Computed values

- CaRuPb₂O₆ (R3), R3 ordered phase, 43% dissimilar pairs: r2SCAN+rVV10 calculated band gap 0.00 eV
- Au2BrI, sheet: r2SCAN meta-GGA (remark: doubtful) ionization potential 6.28 eV
- MnCo₂InN (P4/mmm): DFT-LDA (remark: doubtful: it includes the strain energy of another functional's geometry) formation energy -0.24 eV per atom
- Sr₂PtNiO₆ (R3̄): HSE06 hybrid DFT calculated smallest direct gap 0.836 eV
- Sr3HgSb2O9 (P-3m1): r2SCAN meta-GGA formation energy -2.10 eV per atom
- Sr₂Au₄AgSn₃ (P4̄m2): r2SCAN meta-GGA formation energy -0.56 eV per atom
- Ta₂GaCl₆ (C2/m), (001) biaxial strain, ε = -1%: r2SCAN+rVV10 lattice constant a 12.64 Å, lattice constant b 3.288 Å, lattice constant c 10.59 Å, density 5.231 g/cm³, mean distance to the nearest neighbour 2.553 Å, shortest distance from Cl to its first shell of neighbours 2.488 Å
- La₂Fe₂CoPtB₄ (C222): HSE06 hybrid DFT density of states within about 0.2 eV of the Fermi level 0.271 states/eV per atom
- FeRhPt₄ (Amm2): r2SCAN meta-GGA reflectance at 589 nm 68.71 %, refractive index at 589 nm 2.817, extinction coefficient at 589 nm 4.631, refractive index at 193 nm 1.148, extinction coefficient at 193 nm 1.695
- ordered Ta₀.₅Nb₀.₅Pd₃ (P2₁/m): DFT (PBEsol) density of states within about 0.4 eV of the Fermi level 0.554 states/eV per atom
- InAlS3 (P63/mmc): WC hole mass (harmonic mean over directions) 0.775 m_e
- CH₄N₂Se (P2₁2₁2), P = 2 GPa: HSE06+D3 calculated smallest direct gap 3.947 eV, hole mass (harmonic mean over directions) 0.961 m_e
- Cs3RbSn4Bi4 (Cm), -4.5% uniaxial strain along [001]: r2SCAN meta-GGA volume 42.6 Å³ per atom
- PbAu₂GeO₄ (I222): DFT-LDA hole mass (harmonic mean over directions) 0.607 m_e
- BaPtZn₃ (Pm3̄m): HSE06 hybrid DFT density of states within about 0.2 eV of the Fermi level 0.309 states/eV per atom, shear modulus (Hill average) 26.07 GPa, Young's modulus (Hill average) 69.10 GPa, elastic constant C11 179.8 GPa, elastic constant C12 8.93 GPa, elastic constant C44 8.30 GPa
- SrCu₂O₄ (I4₁/a): DFT (PBEsol) volume 11.9 Å³ per atom
- Sc2RuPt (Fm-3m): DFT-LDA density of states within about 0.2 eV of the Fermi level 0.317 states/eV per atom, mean Fermi velocity 5.172 10⁵ m/s
- GeSb₂S₄ (R3̄m): PET-MAD-S 1.6 (machine-learned potential) (remark: doubtful: it includes the strain energy of another functional's geometry) energy relative to the I-4m2 structure 86.36 meV/atom
- TiTa2Mo (Fm-3m): RPA@r2SCAN energy relative to the Immm structure 17.82 meV/atom
- cinnabar-type HgSe: r2SCAN+D3(BJ) density 8.782 g/cm³, mean distance to the nearest neighbour 2.527 Å, lattice constant a 4.319 Å, lattice constant c 9.814 Å, mean distance from the Se site to its 2 nearest neighbours 2.527 Å [lab value: HgSe (zincblende, F-43m): density = 8.22 g/cm³]
- Nb₄Ag (I4/m), same cell size and shape as Mo₄Ag: BEEF-vdW density of states within about 0.2 eV of the Fermi level 0.942 states/eV per atom
- NpRh₂Si₂ (I4/mmm): r2SCAN meta-GGA volume 16.7 Å³ per atom
- FePtPdMn (I4̄m2): DFT (PBEsol) (remark: not the ground state) volume 13.7 Å³ per atom
- HfNbMnFe (F4̄3m): RPA@PBEsol (remark: doubtful: it includes the strain energy of another functional's geometry) formation energy -0.16 eV per atom